zinc-blende SiGe (space group F-43m), Ta on Si's site, an ordered alloy, charge +1
functional: r2SCAN
remark: leaves out electrons in basins with no nucleus
Bader charge of Ge (one atom 1.9 Å from the defect's centre): -0.12 e
Bader charge of Ge (mean over 2 atoms 2.2 Å from the defect's centre): -0.30 e
Bader charge of Si (one atom 3.1 Å from the defect's centre): -0.02 e
Bader charge of Si (mean over 2 atoms 3.2 Å from the defect's centre): -0.04 e
Bader charge of Ge (one atom 3.3 Å from the defect's centre): -0.25 e
Bader charge of Ge (mean over 3 atoms 3.8 Å from the defect's centre): -0.41 e

diamond-cubic Ge (space group Fd-3m), Si on Ge's site next to interstitial F, at the measured lattice, charge -1, atom: Ge with 1 Si at 2.41 Å, 3 Ge at 2.43 to 2.48 Å and 1 F at 2.74 Å, 2.4 Å from the defect
functional: r2SCAN
Bader charge of Ge (ground state): -0.08 e
change in the Bader charge of Ge (from the perfect crystal): -0.08 e

rutile GeO2, nearest-neighbor N_O–Vac_O pair, charge -1, atom: Ge with 1 N at 1.80 Å and 4 O at 1.82 to 1.90 Å, 1.8 Å from the defect
functional: r2SCAN
Bader charge of Ge (ground state): 2.38 e
change in the Bader charge of Ge (from the perfect crystal): -0.20 e